{"formula": "MnFeAl12", "sg": "Amm2", "case": "point defect v_Al^0 (next to 9 Al, 1 Fe and 1 Mn), 28-atom cell", "xc": "BEEF-vdW", "DOS within ~0.4 eV of EF [states/eV per atom]": 0.377}
{"formula": "Ti3Pd3Si2Ge", "sg": "P-6", "xc": "mBEEF", "DOS within ~0.4 eV of EF [states/eV per atom]": 0.571, "formation energy referenced to the P-62m phases of TiPdGe and TiPdSi [meV atom⁻¹]": -4.316}
{"formula": "delta-Sb2Te", "case": "point defect Se_Te (3-fold site), 16.7% Se", "xc": "rVV10", "remark": "doubtful", "DOS within ~0.4 eV of EF [states/eV per atom]": 0.175}
{"formula": "Ca3Hf2TaN6", "sg": "C2/m", "xc": "HSE", "DOS within ~0.4 eV of EF [states/eV per atom]": 0.132}
{"formula": "Sc2HfN3", "sg": "P-3m1", "case": "neutral C interstitial, 24-atom cell", "xc": "GGA-PBEsol", "DOS within ~0.4 eV of EF [states/eV per atom]": 0.207}
{"formula": "Ti2IrCo", "sg": "R-3m", "case": "point defect Ta_Ti, 1 in 16", "xc": "GGA-PBEsol", "DOS within ~0.4 eV of EF [states/eV per atom]": 0.881, "M_tot per cell [μB]": 0.015, "maximum site-projected spin moment [μB]": 1.184}
{"formula": "Ca2Pd3Bi", "sg": "R-3m", "case": "point defect Pd_Bi^0, 24-atom cell", "xc": "mBEEF", "DOS within ~0.4 eV of EF [states/eV per atom]": 0.410}
{"formula": "La2BiTe", "sg": "I41/amd", "case": "point defect La_i^0, 32-atom cell", "xc": "r²SCAN", "DOS within ~0.4 eV of EF [states/eV per atom]": 0.583}
{"formula": "YHf2Zn6", "sg": "P6/mmm", "xc": "r²SCAN", "remark": "doubtful: the average over energy may be far from the value at the Fermi level itself, and can even change the other way", "DOS within ~0.4 eV of EF [states/eV per atom]": 0.554}
{"formula": "NbWO4", "sg": "I41md", "xc": "rev-vdW-DF2", "DOS within ~0.4 eV of EF [states/eV per atom]": 0.329}
{"formula": "Sc4GaC2Sb", "sg": "P-6m2", "case": "point defect v_Sb^0, 32-atom cell", "xc": "GGA-PBEsol", "DOS within ~0.4 eV of EF [states/eV per atom]": 0.468}
{"formula": "TiV2Se6", "case": "point defect Ti_V^0 in a sheet, 27-atom cell", "xc": "MS-B86bl", "DOS within ~0.4 eV of EF [states/eV per atom]": 0.333, "spin polarization P close to the Fermi level [%]": 60.86, "maximum site-projected spin moment [μB]": 1.485}
{"formula": "LaCo4Al", "sg": "P-6m2", "xc": "GGA-PBEsol", "DOS within ~0.4 eV of EF [states/eV per atom]": 1.179, "spin polarization P close to the Fermi level [%]": -54.46, "maximum site-projected spin moment [μB]": 1.418}
{"formula": "TiNb2Sb", "sg": "P42/mmc", "xc": "optPBE-vdW", "DOS within ~0.4 eV of EF [states/eV per atom]": 1.105}
{"formula": "LaAu6", "sg": "C2/c", "xc": "OFR2", "DOS within ~0.4 eV of EF [states/eV per atom]": 0.388}
{"formula": "MgY3Sc3Se8", "sg": "R-3m", "case": "point defect Sc_i^0, 30-atom cell", "xc": "HSE", "DOS within ~0.4 eV of EF [states/eV per atom]": 0.369}